First-principles data

| Formula | Space group | System | Theory | Result |
|---|---|---|---|---|
| hcp Y | - | +1.5% biaxial strain in the (0001) plane, other dimensions held | DFT (PBEsol) | mean distance to the nearest neighbour 3.504 Å; shortest distance from Y to its first shell of neighbours 3.504 Å; longest distance from Y to its first shell of neighbours 3.652 Å |
| WTiC₂ | P-4m2 | on the lattice of WSiC2 | r2SCAN meta-GGA | mean distance to the nearest neighbour 1.965 Å; mean distance from the Ti site to its 4 nearest neighbours 1.991 Å |
| PdNiSi₄ | P4/mmm | on the lattice of CoNiSi4 | DFT (PBEsol) | mean distance to the nearest neighbour 2.276 Å; mean distance from the Pd site to its 8 nearest neighbours 2.362 Å |
| ordered GaP₀.₅As₀.₅ | R-3m | on the lattice of Al2PAs | DFT (PBEsol) | mean distance to the nearest neighbour 2.543 Å; mean distance from the Ga site to its 6 nearest neighbours 2.574 Å |
| NaCl-type BaSe | - | +1% biaxial strain in the (001) plane, other dimensions held | DFT (PBEsol) | mean distance to the nearest neighbour 3.279 Å; shortest distance from Se to its first shell of neighbours 3.279 Å; longest distance from Se to its first shell of neighbours 3.312 Å |
| rock-salt LaS | Fm-3m | +2% biaxial strain in the (001) plane, other dimensions held | DFT (PBEsol) | mean distance to the nearest neighbour 2.903 Å; shortest distance from S to its first shell of neighbours 2.903 Å; longest distance from S to its first shell of neighbours 2.961 Å |
| In₂GaN₃ | P-3m1 | on the lattice of Sc2GaN3 | DFT (PBEsol) | mean distance to the nearest neighbour 2.171 Å; mean distance from the In site to its 6 nearest neighbours 2.236 Å |
| InAuAgSn | P3m1 | on the lattice of InAuPdSn | DFT (PBEsol) | mean distance to the nearest neighbour 2.751 Å; mean distance from the Ag site to its 8 nearest neighbours 2.779 Å |
| SrSe | Fm-3m | on the lattice of BaSe | DFT (PBEsol) | mean distance to the nearest neighbour 3.279 Å; mean distance from the Sr site to its 6 nearest neighbours 3.279 Å |
| ScS | Fm-3m | on the lattice of YS | DFT (PBEsol) | mean distance to the nearest neighbour 2.729 Å; mean distance from the Sc site to its 6 nearest neighbours 2.729 Å |
| Al | Fm-3m | +1.6% biaxial strain in the (111) plane, other dimensions held | DFT (PBEsol) | mean distance to the nearest neighbour 2.854 Å; shortest distance from Al to its first shell of neighbours 2.854 Å; longest distance from Al to its first shell of neighbours 2.884 Å |
| Zr2HfC3 | P-3m1 | on the lattice of Zr2TiC3 | DFT (PBEsol) | mean distance to the nearest neighbour 2.273 Å; mean distance from the Hf site to its 6 nearest neighbours 2.263 Å |